r²SCANh run on trigonal TbCuTe2 (P3m1, trigonal) finished: ε_inf = 9.70, frequency of the softest optical mode at the Brillouin-zone center = 67 cm⁻¹, highest optical phonon frequency for q → 0 including the nonanalytic term = 178 cm⁻¹
Boltzmann equation in r²SCAN+rVV10, with Be's mass set to 65.4 run on tetragonal BeGeAs2 (I-42d, tetragonal), temperature: 300, mass of: Be, mass: 65.4 finished: orientation-averaged phonon thermal conductivity at 300 K from the Boltzmann transport equation using r²SCAN and a modified mass for one element = 38.79 W/mK, r2SCAN Boltzmann-transport lattice thermal conductivity κl along the best-conducting direction at 300 K after mass substitution on one element = 39.06 W/mK, lowest directional κL at 300 K (r2SCAN, phonon BTE, mass of one element altered) = 38.26 W/mK, κL,max/κL,min at 300 K (r²SCAN, BTE, mass of one element modified) = 1.02, direction-averaged κL at 300 K without isotope scattering (r2SCAN phonon BTE, modified atomic mass for one element) = 39.83 W/mK, average phonon linewidth-to-frequency ratio at 300 K from the r2SCAN Boltzmann transport equation with the mass of one element modified = 0.36 %
r²SCAN run on Nb4SiC3 MAX phase finished: ΔHf = -0.61 eV/atom
r²SCAN run on orthorhombic Co3Ga2Ge (Cmmm, orthorhombic), (100) face finished: workfunction = 4.68 eV
r²SCAN run on tetragonal rutile SnO2 finished: bulk modulus B = 207 GPa [measured: bulk modulus 205 GPa]
r²SCAN, from the Fermi surface run on tetragonal Sc2RuIn (P4/mmm, tetragonal) finished: directionally averaged Drude plasma energy = 4.33 eV
a calculation of effective masses (r²SCAN on HSE06's structure, without spin-orbit coupling) run on YTa3O9 (P21/m) finished: m*e along the lightest axis = 0.64 m_e, electron effective mass in the heaviest direction = 2.59 m_e, m*_DOS,e = 1.17 m_e, CB to CB+1 separation ΔE at the CBM k-point = 0.29 eV, minimum CB to CB+1 separation ΔE_min around the CBM = 0.15 eV, energy separation between the CBM and the opposite-spin conduction band edge = 0.00 eV
r²SCAN run on cubic La3In5O12 (Ia-3d, cubic), (110) face finished: E_vac − E_VBM = 5.80 eV
r²SCAN, of the electrons alone, at long wavelengths run on monoclinic Cu2Ga2Se3S (C2, monoclinic) finished: birefringence = 0.034, refractive index n = 2.985
r²SCAN run on tetragonal Ru3GaGe2 (P4/mmm, tetragonal) finished: shear modulus G = 80 GPa, Young's modulus = 215 GPa
r²SCAN+rVV10 run on orthorhombic SrPd2Sn4 (Cmcm, orthorhombic), (100) face finished: workfunction = 2.38 eV
r²SCAN run on wurtz-stannite Cu2FeSiSe4 finished: ΔHf = -0.37 eV/atom
r²SCAN+D4 run on WSeS (P-3m1) finished: net spin moment = 0.00 μ_B/atom
HSE06, on the structure from r²SCAN+U run on trigonal K2Fe2O(BO3)2 (P321, trigonal) finished: ε_inf = 2.86
r²SCAN+DMFT at 600 K with U = 5.8 eV and a fixed double counting run on tetragonal Sr4V3O10 (I4/mmm, tetragonal), u: 5.8, double counting: fixed, bands: r2scan, kelvin: 600 (remark: with mostly assumed scattering) finished: paramagnetic DMFT electronic thermal conductivity at 600 K = 10.1 W/mK
r²SCAN run on Fe4GeAs3 (Pm), (011) surface finished: E_surf = 1.04 J m⁻²
r²SCAN+rVV10 run on tetragonal TiTa6Mo5 (P4/mmm, tetragonal) finished: net spin moment = 0.00 μ_B/atom
r²SCAN run on tetragonal Al2SiTe (I-42d, tetragonal) finished: phononic thermal conductivity κph parallel to the crystallographic a axis at 300 K from the BTE at the r2SCAN level = 16.35 W/mK, κph(300 K) parallel to b from the Peierls–Boltzmann equation at the r²SCAN level = 16.35 W/mK, r2SCAN BTE lattice thermal conductivity along c at 300 K = 14.78 W/mK, Λ at κ_cum/κL = 0.5 (r2SCAN phonon BTE, 300 K) = 188.4 nm, mean κ_lat at 300 K with no phonon–isotope scattering (r2SCAN phonon BTE) = 16.64 W/mK, r2SCAN BTE 4ph share of heat-carrying phonon scattering at T = 300 K = 7.6 %
r²SCAN run on tetragonal Hf2CuSi2 (P4/mbm, tetragonal), (310) face finished: workfunction = 4.10 eV
r²SCAN run on tetragonal NbNiGe2 (P4/nmm, tetragonal), (113) face finished: workfunction = 4.53 eV
r²SCAN+rVV10 run on orthorhombic NbICl3 (Immm, orthorhombic), (031) face finished: E_surf = 0.13 J m⁻²
r²SCANh run on monoclinic La2O2(O2) (C2/m, monoclinic) finished: calculated bandgap energy = 4.90 eV
r²SCAN+U run on Mg2MnNb2O8 (C2/c) finished: calculated min. direct gap = 2.92 eV, calculated band-gap energy (incl. SOC) = 2.89 eV
r²SCAN, for the best-conducting or the mean polarisation run on rhombohedral Nb6Zn7 (R-3m, rhombohedral) (remark: above a zero of ε1 at 0.17 eV that is too damped to count) finished: energy ħω_pl of the lowest plasma resonance (highest-conductivity or mean polarisation) = 17.60 eV